At the r2SCAN+rVV10//rev-vdW-DF2 level, the reaction Ru(CH2CHCHCH2)(CO)3(g) + 3/8 (CH3)3CNH2(g) → Ru(s) + 11/8 CH2CHCHCH2(g) + 3/8 CH3CCH(g) + 3/2 CO2(g) + 3/8 HCN(g) (remark: this method missed its lab check, putting depositions too far uphill) shows a reaction energy (electronic) of 1.54 eV, a Gibbs reaction energy at 200 °C, all gases at 1 bar each of -0.12 eV, a Gibbs reaction energy at 300 °C, all gases at 1 bar each of -0.44 eV and a Gibbs reaction energy at 400 °C, all gases at 1 bar each of -0.75 eV.
According to r2SCAN meta-GGA, a Ga atom (bonded to 4 O; 3.97 Å from the defect) at an O vacancy holding one H (charge -1; as H on metal; the missing O was bonded to 4 In; nearest metals In at 2.0 Å, In at 2.2 Å, In at 2.4 Å, In at 2.6 Å and Ga at 3.4 Å) in amorphous In-Ga mixed oxide with a molar In-to-Ga ratio of 2:1 (remark: such values missed their lab check; a learned potential made the glass; it may ionize in a larger cell; metals trap two of the electrons, and in HSE06 such forms are almost never as stable as charge +1; includes a lasting rearrangement of the glass) has a ⁷¹Ga quadrupolar coupling constant C_Q of -26.5 MHz and an electric-field-gradient (EFG) asymmetry η of 0.63.
At the r2SCAN meta-GGA level, a complex of silicon at the hafnium position and tantalum at the hafnium position in monoclinic HfO₂ (charge +1, atom: Ta with 7 O at 1.96 to 2.24 Å, part of the defect) shows a net Bader charge on Ta in the ground state of 2.95 e.
According to HSE06 hybrid DFT, Si on Y's site next to a vacancy of Y in cubic Y2O3 (Ia-3) (charge -1, spin 1/2, on the Y site with 6 O at a mean 2.28 Å and the Y site with 6 O at a mean 2.28 Å, about C1 symmetry, nucleus: O with 4 Y at 2.21 to 2.33 Å, 2.78 Å from the atom with the most spin) (remark: this charge is never the stable one) has an isotropic part of the ¹⁷O hyperfine tensor of -10.7 MHz, a uniaxial hyperfine constant b of the oxygen-17 nucleus (A∥ = a + 2b) of -6.93 MHz, an e²qQ/h for ¹⁷O of 0.73 MHz, an EFG asymmetry (Vxx − Vyy)/Vzz of 0.26, an atomic spin population (Voronoi partitioning) of 0.037 electrons and a site-projected net spin of s character (PAW sphere) of 0.002 electrons.
According to optB88-vdW on rev-vdW-DF2 geometries, an ordered monolayer of the alkyne C8H6 (R-C≡CH → RCC* + ½ H2, R = phenyl) on adsorbate-free Rh(111) surface (coverage 4.02 molecules nm⁻², 2 per surface cell) (remark: this kind of calculation missed its lab check; such changes were mostly too negative; noisy by about 0.05 eV) has a work function shift relative to the uncoated surface of -1.43 eV.
At the LAK on r2SCAN geometries level, an O atom (bonded to 2 In and 2 Zn; 2.83 Å from the defect) at interstitial H (charge +1; as a hydroxyl; nearest metals Zn at 2.3 Å, Zn at 2.5 Å, In at 2.7 Å, In at 2.7 Å and In at 2.7 Å) in amorphous In-Zn mixed oxide with a molar In-to-Zn ratio of 1:2 (remark: such values missed their lab check; a learned potential made the glass) shows a ¹⁷O NMR quadrupolar coupling parameter C_Q of -3.77 MHz.
According to DD-r2SCAN, a complex of gallium at the aluminum position and sulfur at the nitrogen position in AlN (lowest-energy configuration for each charge state) (remark: not checked against measurements) has a lowest principal value of the force dipole tensor at defect charge q = -1, Fermi level at the top of the valence band (positive when it dilates the crystal) of 24.4 eV, a middle eigenvalue of the elastic dipole tensor, charge state -1, EF at the valence band maximum (positive for lattice expansion) of 28.6 eV and a P1 in the -1 charge state for EF = Ev (elastic dipole principal values ordered P1 ≥ P2 ≥ P3, positive for dilatation of the crystal) of 28.7 eV.
At the r2SCAN on HSE06 geometries level, Mn on Ga's site next to interstitial Li in wurtzite GaN (P63mc) (charge 0, spin 5/2, about Cs symmetry, nucleus: Mn with 4 N at 1.99 to 2.15 Å and 1 Li at 2.31 Å, part of the defect and with the most spin) (remark: not checked against measurements) shows a ⁵⁵Mn NQCC (eQV_zz/h) of -43.3 MHz.
At the HSE06 on r2SCAN geometries level, an O atom (bonded to 4 In; 2.90 Å from the defect) at an O vacancy (charge +2; the missing O was bonded to 2 In and 1 Ga; nearest metals Ga at 2.1 Å, In at 2.2 Å, In at 2.3 Å, In at 3.1 Å and Zn at 3.4 Å) in amorphous 3:1:1 indium-gallium-zinc oxide (remark: such values missed their lab check; a learned potential made the glass) shows a ¹⁷O NMR quadrupolar coupling parameter C_Q of -1.89 MHz.
According to r2SCAN on r2SCAN+rVV10 geometries, a Si atom (bonded to 3 Cl, and to Cu of the surface) of intact adsorbed SiCl3 on bare Cu(111) slab (areal coverage of 1.14 per square nanometer) has a Si Bader charge (ground state) of 1.96 e, a final-state partial charge on Si from Bader analysis, including the charge of the core hole of 1.28 e and a ΔN_Bader of the adsorbate (core-hole state minus ground state, overestimates charge transfer) of 0.94.
At the LAK on r2SCAN geometries level, an O atom (bonded to 1 In and 2 Ga; 2.91 Å from the defect) at interstitial H (charge -1; as H on metal; nearest metals Zn at 1.8 Å, In at 2.0 Å, Zn at 2.0 Å, Ga at 3.1 Å and Zn at 3.6 Å) in amorphous 1:3:2 indium-gallium-zinc oxide (remark: such values missed their lab check; a learned potential made the glass; usually not the lowest form at this charge; includes a lasting rearrangement of the glass) shows a ¹⁷O NMR quadrupolar coupling parameter C_Q of 4.86 MHz.
According to RPBE + harmonic transition-state theory on rescaled r2SCAN geometries and vibrations, P migration by the interstitial mechanism in Ni2Si (Pnma) (at rest P takes a site of Si and pushes that atom out, in the fastest direction, along [010]) (remark: not checked against measurements; the lowest interstitial has a host atom off its site, which may take a high barrier to reach; in the undisturbed crystal it would dissolve less, bind to vacancies more strongly and perhaps move faster; the small cell strains the saddle, raising its energy; most of the impurity would be trapped at vacancies, so a measured diffusivity would be lower; reaching this path from the most stable site may cost more) has a log10 diffusivity (m²/s, T = 100 °C) of -14.4, a log10 diffusivity (m²/s, T = 400 °C) of -10.6, a log10 diffusivity (m²/s, T = 800 °C) of -8.9, an effective activation energy of diffusivity, −kB d(ln D)/d(1/T), at 400 °C of 0.63 eV and a log10 of the diffusion pre-exponential factor D0 (m²/s) at 400 °C of -5.9.
At the r2SCAN+rVV10 level, a 4-atom Mg cluster adsorbed on H-passivated Si(100)-2×1, one H bonded to every dimer atom (lowest-lying isomer found, unreacted with the support) (remark: this method missed its lab check; the intact adatom is only metastable; rests on an intact structure that is metastable against reacting with the surface) shows an island binding energy per atom with respect to well-separated adatoms (> 0 if bound) of 0.33 eV and an energy to remove one atom from the cluster as an isolated adatom of 0.59 eV.
According to ωB97M-V//ωB97X-D3(BJ), the dissociative attachment of a free electron to AsH₂(NiPr₂) (gas phase, products AsH(NiPr₂)⁻ and H) (remark: not checked against measurements) has a thermochemical reaction threshold ΔE(0 K) of 1.87 eV.
At the optB88-vdW//rev-vdW-DF2 level, the reaction Ta((CH3)3CN)(HN(CH3)2)N* → Ta((CH3)3CN)N* + HN(CH3)2* on N-terminated ε-TaN(10-11) (remark: this method puts whole depositions too far uphill) shows a ΔEr (each adsorbed species calculated separately) of 0.00 eV.
At the rev-vdW-DF2//r2SCAN+rVV10 level, the reaction BCl* → B* + Cl* (decomposition of an adsorbed fragment; the group's Cl moves to a surface Ge atom that is two bonds from its site) bridging the two atoms of one dimer (Ge and Ge) on otherwise clean Si(001)-2×1, with its top layer of Ge (2.36 nm² cell) (remark: not checked against measurements; a state with two lone dangling bonds may have a lower, spin-polarized form; the reference surface isn't in its lowest form) shows a reaction energy of 0.95 eV.